DFT results

Calculations on Ta2MoO6 [P42/mnm] with r2SCAN+U shifted to the HSE06 gap yield a direct absorption at 589 nm of 10 per μm.

With r2SCAN shifted to the HSE06 gap, we obtain for Na2UN3 [C2/m] a direct absorption at 589 nm of 19 per μm.

With r2SCAN+rVV10 shifted to the HSE06 gap, we obtain for Tl3RuCl7 [Cm, #8] a direct absorption at 589 nm of 28 per μm.

With r2SCAN+rVV10 shifted to the HSE06 gap, we obtain for Na3Np2SbTe6 [C2/m, #12] a direct absorption at 589 nm of 9.3 per μm.

Calculations on C15H11Br2CuN2O [P-1, #2] with r2SCAN+rVV10 shifted to the HSE06 gap yield a direct absorption at 589 nm of 13 per μm.

With r2SCAN+rVV10 shifted to the HSE06 gap, we obtain for CsKZn2Sb2 [P-3m1, #164] a direct absorption at 589 nm of 15 per μm.

With r2SCAN+U shifted to the HSE06 gap, we obtain for CaMn2O6 [C2/m, #12] a direct absorption at 589 nm of 15 per μm.

Calculations on PtAuCl4 [P-1, #2] with r2SCAN+rVV10 shifted to the HSE06 gap yield a direct absorption at 589 nm of 14 per μm.

With r2SCAN+rVV10 shifted to the HSE06 gap, we obtain for AuSe4S2Cl2 [P-1, #2] a direct absorption at 589 nm of 15 per μm.

With r2SCAN+rVV10 shifted to the HSE06 gap, we obtain for Tl5AuCl4 [I4/m, #87] a direct absorption at 589 nm of 8.3 per μm.

With r2SCAN shifted to the HSE06 gap, we obtain for Ag5Bi2F12 [C2/m, #12] a direct absorption at 589 nm of 13 per μm.

Calculations on PuS2Br2 [C2/m, #12] with r2SCAN+rVV10 shifted to the HSE06 gap yield a direct absorption at 589 nm of 15 per μm.

With r2SCAN+U shifted to the HSE06 gap, we obtain for NiGeSbO6 [P-31c, #163] a direct absorption at 589 nm of 28 per μm.

Calculations on AgCuPu2O8 [P-1] with r2SCAN shifted to the HSE06 gap yield a direct absorption at 589 nm of 21 per μm.

Calculations on K2AuCl4 [P4/mmm, #123] with r2SCAN+rVV10 shifted to the HSE06 gap yield a direct absorption at 589 nm of 1.7 per μm.

Calculations on Li3Rh2US6 [C2/m, #12] with r2SCAN shifted to the HSE06 gap yield a direct absorption at 589 nm of 4.2 per μm.